- dimerized silicon (100)-(2×1) whose dimers each carry one hydrogen atom and one NH2 group, the latter always on the same side of the row, reaction N-H* + AlMe2(OiPr) → N-AlMe(OiPr)* + CH4 (first ligand exchange), 1.18 nm² supercell: HSE06-D3(BJ)//r2SCAN+rVV10 (remark: r2SCAN+rVV10 missed its lab check on barriers) Ea (from the adsorbed state) 1.17 eV, energy of the activated complex with the isolated reactants taken as zero -0.47 eV, backward activation energy from the adsorbed product complex 1.17 eV
- hydroxylated α-cristobalite SiO2(101) with 4.9 single silanols per nm², reaction O-SiMe2(NMe2)* + H → O-SiMe(NMe2)(CH2)* + H2 (hydrogen abstraction by a radical; following O-H* + SiMe2(NMe2)2 → O-SiMe2(NMe2)* + HNMe2; the grafted Si is bonded to one O of the surface), 1.63 nm² surface cell: ωB97M-V//r2SCAN+rVV10 with a CCSD(T) cluster correction (remark: not checked against measurements) activation barrier from the adsorbed state 0.51 eV, ΔE‡ measured from the infinitely separated reactants 0.51 eV, backward barrier from the adsorbed products 0.63 eV, overall barrier height, largest energy difference between any state and a later, higher one, counting desorption 0.51 eV